Calculated properties

We ran DFT-PBEsol on the (010) surface of Sr2Cu [Pnma] (6.4 Å film) and found that its surface energy is 0.57 J/m².
When K(Ba) in BaCuGe3 [I4mm] (1 in 5) is calculated with PBEsol+D3(BJ) (remark: doubtful: it includes the strain energy of another functional's geometry), the substitution energy is 1.55 eV.
When CoMg4 [Pm-3m] is calculated with DFT-r2SCAN, the density is 2.380 g/cm³, the mean distance to the nearest neighbour is 2.586 Å, the lattice constant a is 4.776 Å and the mean distance from Mg to its 2 nearest neighbours is 2.635 Å.
When W(Si) (site 2 of 3) in orthorhombic barium disilicide (1 in 16) is calculated with DFT-r2SCAN, the lattice constant a is 8.916 Å, the lattice constant b is 6.847 Å, the lattice constant c is 11.59 Å, the mean distance from the doped site to its 3 nearest neighbours is 2.617 Å and the change in volume per atom is -0.238 %.
We ran SevenNet-l3i5 (machine-learned potential) on SrBaCdPbTe4 [P-1] and found that its volume is 37.0 Å³ per atom.
When the (100) surface of Si2GeSn [P2/m] (20.0 Å film, hydrogen-capped) is calculated with DFT-r2SCAN, the electron affinity is 3.97 eV.
When O(N) (next to 6 Hf) in Hf3ZrCN2 [R3m] (1 in 8) is calculated with DFT-HSE06 (remark: doubtful: it includes the strain energy of another functional's geometry), the substitution energy is -1.26 eV.
We ran PET-OMat-S (machine-learned potential) on Na substituting for Ta in TaCo2Al [Fm-3m] (1 in 8) and found that its substitution energy is 2.08 eV.
When Lu4Sc2IrO12 [P1] is calculated with DFT-r2SCAN, the bulk modulus is 165 GPa.
When S(Br) in BaH2O7Br2 [C2/c] (1 in 4) is calculated with DFT (LDA), the net spin moment of the cell is 1 μB and the largest spin moment on one atom is 0.129 μB.
When Re substituting for Ni in γ′-Ni3Al [Pm-3m] (1 in 24) is calculated with BLYP, the density of states within about 0.4 eV of the Fermi level is 0.957 states/eV per atom, the net spin moment of the cell is 0.004 μB and the largest spin moment on one atom is 0.001 μB.
When the (110) surface of Tl2ReCl2Br4 [C2/m] (23.0 Å film) is calculated with DFT-HSE06 (remark: not the ground state), the ionization potential is 6.67 eV.
We ran DFT-HSE06 on V(Sb) (q = 0) (4-fold site) in BaCu2Sb2 [P4/nmm] (30-atom cell, from the pure elements) (remark: doubtful: it includes the strain energy of another functional's geometry) and found that its formation energy is 0.71 eV.
When ZnIr2Pd5 [Imma] is calculated with PET-MAD-S 1.6 (machine-learned potential), the elastic Debye temperature is 299.7 K.
We ran HSEsol on YScIr [Pnma] and found that its density of states within about 0.4 eV of the Fermi level is 0.618 states/eV per atom.
We ran r²SCAN+SOC on Nb(Ir) (site 1 of 2) in TaIr [Pmma] (1 in 12) and found that its density of states within about 0.4 eV of the Fermi level is 0.743 states/eV per atom.
When Rb(Cs) (q = 0) in CsRb2Ag3As2 [R-3m] (32-atom cell) is calculated with DFT (LDA), the theoretical widest gap near the Fermi level is 1.257 eV and the theoretical gap between filled and empty levels is 1.257 eV.
We ran DD-RSH-CAM on aluminum monoxycarbide [P-4m2] and found that its theoretical widest gap near the Fermi level is 2.510 eV and its theoretical gap between filled and empty levels is 2.510 eV.
We ran DFT-PBEsol on v(V) (q = 0) (next to 6 S) in W2V2S7Se [P3m1] (36-atom cell, from the pure elements) (remark: doubtful: it includes the strain energy of another functional's geometry) and found that its formation energy is 5.38 eV.
When the (010) surface of SnSi6C [Cm] (3.6 Å film) is calculated with DFT-r2SCAN, the surface energy is 0.88 J/m².
When Cu2B2S3Se [C2] is calculated with SG4, the theoretical widest gap near the Fermi level is 1.391 eV and the theoretical gap between filled and empty levels is 1.391 eV.
When the (100) surface of YFeSi [P4/nmm] (6.0 Å film) is calculated with PBEsol+SOC, the surface energy is 1.90 J/m².
We ran DFT-PBEsol on Fe5Pt2PdNi2 [P4/mmm] and found that its elastic constant C13 is 163.0 GPa, its elastic constant C33 is 314.6 GPa, its elastic constant C44 is 130.1 GPa, its largest spin moment on one atom is 2.832 μB, its Poisson's ratio (Hill average) is 0.292 and its longitudinal speed of sound in a polycrystal is 5.482 km/s.
When As(Bi) in Sr2Ca2SbBiO [I4mm] (1 in 5) is calculated with DFT-HSE06, the substitution energy is -0.54 eV.